1. Y3Ru2Au (P4/mmm), +3% uniaxial strain along [100]: r2SCAN+rVV10 (remark: doubtful) total energy per atom referenced to zero strain 6.572 meV atom⁻¹
2. Cu3Au-type PtCu3, +1.2% equibiaxial strain in (001): MEAM (force field) total energy per atom referenced to zero strain 1.443 meV atom⁻¹, mean in-plane stress σ∥ (positive = tensile) 1.480 GPa
3. wurtzite boron phosphide, +0.8% uniaxial strain parallel to [0001]: r²SCAN total energy per atom referenced to zero strain 1.037 meV atom⁻¹, stress along the uniaxial loading direction (positive for tension) 3.739 GPa
4. ScAl2CNO (R-3m, rhombohedral), +3% strain along [11-20], no Poisson relaxation: r2SCAN+rVV10 total energy per atom referenced to zero strain 11.68 meV atom⁻¹, stress along the uniaxial loading direction (positive for tension) 10.96 GPa
5. AlGa2NAs2 (Imm2, orthorhombic), +2.25% strain along [100], no Poisson relaxation: SevenNet-l3i5 (machine-learned potential) total energy per atom referenced to zero strain 3.461 meV atom⁻¹, stress along the uniaxial loading direction (positive for tension) 2.599 GPa
6. rubidium strontium cadmium sulfide (Rb2SrCd2S4) (C2/m, monoclinic), +2% equibiaxial strain in (001): r²SCAN total energy per atom referenced to zero strain 4.597 meV atom⁻¹, mean in-plane stress σ∥ (positive = tensile) 1.233 GPa
7. zinc-blende AlAs (F-43m), +1% biaxial strain in the (111) plane, other dimensions held: r²SCAN total energy per atom referenced to zero strain 2.663 meV atom⁻¹, mean in-plane stress σ∥ (positive = tensile) 1.837 GPa
8. Cu2ZnCdV2O8 (C2/m), +1.5% biaxial strain in the (001) plane: PBEsol total energy per atom referenced to zero strain 2.435 meV atom⁻¹, mean in-plane stress σ∥ (positive = tensile) 2.242 GPa
9. rock-salt zirconium mononitride (Fm-3m, cubic), -1.5% equibiaxial strain in (111): PET-OMat-S (machine-learned potential) total energy per atom referenced to zero strain 6.786 meV atom⁻¹, mean in-plane stress σ∥ (positive = tensile) -6.045 GPa
10. Mg6SeTe5 (R3, rhombohedral), +1% equibiaxial strain in (10-10): PET-OMat-S (machine-learned potential) total energy per atom referenced to zero strain 1.222 meV atom⁻¹, mean in-plane stress σ∥ (positive = tensile) 0.577 GPa
11. yttrium scandium aluminum nitride (YScAl2N4) (C2/m, monoclinic), +3% equibiaxial strain in (001): PBEsol total energy per atom referenced to zero strain 17.85 meV atom⁻¹, mean in-plane stress σ∥ (positive = tensile) 8.693 GPa
12. Pb2Sn2Se2TeS (Cm, monoclinic), +1.6% strain along [010], no Poisson relaxation: PET-OMAD-S (machine-learned potential) total energy per atom referenced to zero strain 1.747 meV atom⁻¹, stress along the uniaxial loading direction (positive for tension) 1.229 GPa
13. Pb2CdSn2S5 (R-3m), +0.75% biaxial strain in the (0001) plane: r2SCAN+rVV10 total energy per atom referenced to zero strain 0.769 meV atom⁻¹, mean in-plane stress σ∥ (positive = tensile) 0.678 GPa
14. orthorhombic magnesium silicon nitride, +2.25% equibiaxial strain in (100): MS-PBEl total energy per atom referenced to zero strain 11.16 meV atom⁻¹, mean in-plane stress σ∥ (positive = tensile) 7.645 GPa
15. Mg3BN3 (P4/mmm), +2.4% uniaxial strain along [110], other dimensions held: rSCAN total energy per atom referenced to zero strain 3.383 meV atom⁻¹, stress along the uniaxial loading direction (positive for tension) 4.400 GPa
16. indium aluminum phosphide (InAlP2) (I-42d, tetragonal), +1.5% equibiaxial strain in (001): r²SCAN total energy per atom referenced to zero strain 3.572 meV atom⁻¹, mean in-plane stress σ∥ (positive = tensile) 1.638 GPa
17. Be3ZnS2Se2 (R3m), -3% biaxial strain in the (0001) plane: PBEsol total energy per atom referenced to zero strain 17.63 meV atom⁻¹, mean in-plane stress σ∥ (positive = tensile) -5.883 GPa
18. Na3H2At (I4/mmm), +2% biaxial strain in the (001) plane, other dimensions held: MS-PBEl total energy per atom referenced to zero strain 3.296 meV atom⁻¹, mean in-plane stress σ∥ (positive = tensile) 1.069 GPa
19. zinc-blende SiGe (F-43m, cubic), (110) plane strained biaxially by +2.4%, remaining dimensions unchanged: PET-MAD-S 1.6 (machine-learned potential) total energy per atom referenced to zero strain 13.95 meV atom⁻¹, mean in-plane stress σ∥ (positive = tensile) 4.162 GPa
20. MoPt4 intermetallic (I4/m, tetragonal), -1% equibiaxial strain in (001): PET-OMat-S (machine-learned potential) total energy per atom referenced to zero strain 2.906 meV atom⁻¹, mean in-plane stress σ∥ (positive = tensile) -3.088 GPa
21. Sn7Ge4Si (P3m1), +1.6% biaxial strain in the (0001) plane: MACE-MPA-0 (machine-learned potential) total energy per atom referenced to zero strain 3.496 meV atom⁻¹, mean in-plane stress σ∥ (positive = tensile) 1.140 GPa
22. WCo3Al2 intermetallic (P4/mmm, tetragonal), (001) plane strained biaxially by +1.5%, remaining dimensions unchanged: EAM (force field) (remark: doubtful: it relaxed to a cell whose proportions differ from the given one's by over 8%) total energy per atom referenced to zero strain 5.488 meV atom⁻¹, mean in-plane stress σ∥ (positive = tensile) 4.159 GPa
23. indium gallium phosphide (InGa2P3) (Cmc2_1, orthorhombic), (100) plane strained biaxially by +2.4%, remaining dimensions unchanged: PBEsol total energy per atom referenced to zero strain 14.22 meV atom⁻¹, mean in-plane stress σ∥ (positive = tensile) 4.146 GPa
24. CdZnGeSe4 (I-4, tetragonal), -1.2% uniaxial strain parallel to [100]: r²SCAN total energy per atom referenced to zero strain 0.336 meV atom⁻¹, stress along the uniaxial loading direction (positive for tension) -0.341 GPa
25. Sc2AlGaN4 (C2/m), -1.2% biaxial strain in the (001) plane: LDA total energy per atom referenced to zero strain 4.088 meV atom⁻¹, mean in-plane stress σ∥ (positive = tensile) -5.566 GPa
26. γ-triphosphorus pentanitride, -3% strain along [100], no Poisson relaxation: SCAN+rVV10 total energy per atom referenced to zero strain 25.14 meV atom⁻¹, stress along the uniaxial loading direction (positive for tension) -29.92 GPa
27. beta-gallium(III) nitride, +1.5% uniaxial strain parallel to [111]: PBEsol total energy per atom referenced to zero strain 2.773 meV atom⁻¹, stress along the uniaxial loading direction (positive for tension) 5.303 GPa
28. CaZrN2 (R-3m), -0.5% biaxial strain in the (0001) plane: AM05 total energy per atom referenced to zero strain 0.978 meV atom⁻¹, mean in-plane stress σ∥ (positive = tensile) -2.183 GPa
29. gupeiite (triiron silicide), -0.8% uniaxial strain parallel to [001]: HSE06 (remark: doubtful) total energy per atom referenced to zero strain -25.13 meV atom⁻¹, stress along the uniaxial loading direction (positive for tension) 11.05 GPa
30. hexagonal delafossite YCuO2, +1.6% equibiaxial strain in (10-10): PET-OMat-S (machine-learned potential) total energy per atom referenced to zero strain 6.483 meV atom⁻¹, mean in-plane stress σ∥ (positive = tensile) 4.016 GPa
31. In3AlP2As2 (P3m1, trigonal), -4.5% uniaxial strain parallel to [1-100]: PBEsol total energy per atom referenced to zero strain 13.62 meV atom⁻¹, stress along the uniaxial loading direction (positive for tension) -3.713 GPa
32. β-platinum(IV) oxide, -1.5% uniaxial strain parallel to [001]: WC total energy per atom referenced to zero strain 2.592 meV atom⁻¹, stress along the uniaxial loading direction (positive for tension) -5.191 GPa